DFT results

## BaCaSbH [P6₃mc, No. 186]
GW (G0W0 from HSE06) results
computed smallest direct gap: 2.794 eV

## Fe₃Se₃S [R3̄m, No. 166]
HSE results
remark: doubtful
volume: 20.8 Å³/atom